Computed values

Na2O6TiW (R3), [11-20] axis strained uniaxially by -0.5%
functional: SevenNet-l3i5 (machine-learned potential)
volume: 12 Å³ per atom

BaMoSe4 (I41/a)
functional: PBEsol
remark: without LO-TO splitting
highest zone-center phonon: 353 cm⁻¹

CaCdMg2Se4 (Cm)
functional: PBEsol
formation energy: -1.2 eV per atom

CuIn2PS2 (I-4m2)
functional: PBEsol
remark: doubtful: differences from other cells or methods may come from unequal k-meshes, smearings or other settings; without LO-TO splitting
highest zone-center phonon: 329 cm⁻¹

Mn2NZn2 (Cmmm), with the lattice vectors of Mn2Co2N
functional: PBEsol
mean distance to the nearest neighbour: 1.885 Å
mean distance from the Zn site to its first shell of neighbours: 1.940 Å

HfN (P63/mmc), +1.2% uniaxial strain along [0001]
functional: MACE-MPA-0 (machine-learned potential)
remark: without LO-TO splitting
highest zone-center phonon: 558 cm⁻¹

Bi2CCa2Y2 (P-6m2)
functional: PBEsol
remark: doubtful
density of states within about 0.2 eV of the Fermi level: 0.130 states/eV per atom

Cu3In2Ni3Sb2 (Pmm2)
functional: PET-OMat-S (machine-learned potential)
lowest optical phonon at the zone centre (negative if imaginary): 30.77 cm⁻¹

ordered MgTe0.5S0.5 (Cm)
functional: r2SCAN
formation energy: -1.3 eV per atom

Ni2InBi (Pmn21)
functional: PBE
calculated band gap: 0.0 eV

SnGeTe4 (Cmc21)
functional: PBE
remark: doubtful: it includes the strain energy of another functional's geometry
formation energy: -0.1 eV per atom

Al4SSeTe2 (P3m1)
functional: PET-OMat-S+D3(BJ) (machine-learned potential)
lowest optical phonon at the zone centre (negative if imaginary): 22.36 cm⁻¹